Simulation summary

## Ru2NiB2 (space group P4/mbm), neutral H at an interstitial site (H_i), 40-atom cell
r²SCAN results
largest displacement of a host atom: 0.028 angstrom

## zinc-blende Si0.5Ge0.5, substitutional Au impurity at the Si site (Au_Si), 12.5% Au
HSE06 results
calculated ε(lowest unoccupied) − ε(highest occupied): 0.000 eV

## MoCo3Ni4 (space group I4/mmm)
EAM (force field) results
second-order elastic constant C44: 108.6 GPa
VRH Poisson's ratio: 0.361
longitudinal wave velocity of the polycrystalline aggregate: 4.983 km/s
shear sound speed (polycrystalline): 2.321 km/s
θD from the mean sound velocity: 345.0 K

## ScSeS (space group P21), (100) surface, 11.0 Å film
GGA-PBEsol results
remark: doubtful: the cell's symmetry or starting geometry may have kept it from a lower structure
near-Fermi-level density of states (DOS, window half-width ≈ 0.2 eV): 0.073 states/eV per atom